Calculated properties

We ran PBE+D3(BJ) on Cd3S2Se (space group I4/mmm) (remark: doubtful) and found that its N(E) within ~0.4 eV of EF is 0.095 states/eV per atom. When Vac_P^0 (site 5 of 6) in AlGa5P6 (space group P3m1) (48-atom cell, from the pure elements) is calculated with DFT-LDA (remark: doubtful: it includes the strain energy of another functional's geometry), the E_f is 3.41 eV. We ran HSE06 hybrid DFT on RbSn2AsBr2 (space group P-6m2) and found that its calculated HOMO-LUMO energy gap ΔEHL is 0.072 eV. We ran DFT (PBE) on a thin (100)-oriented layer of NbW (about 10 Å thick, with Ta for the outermost Nb) and found that its N(E) within ~0.2 eV of EF is 1.205 states/eV per atom. When Be substituting for Ga in zinc-blende GaAs (space group F-43m) (1 in 27) is calculated with PET-OMat-S+D3(BJ) (machine-learned potential), the substitution energy E_sub is 0.32 eV. We ran BLYP on Ni2PtFe (space group Imma) and found that its magnetization M is 1.15 μB/atom. We ran DFT (PBE) on the (110) TiCo surface (space group Pm-3m) (12.5 Å film) (remark: doubtful) and found that its E_vac − EF is 3.97 eV. When the (100) SnSiO4 surface (space group I-4) (10.5 Å film) is calculated with DFT (PBEsol), the E_vac − E_VBM is 8.00 eV.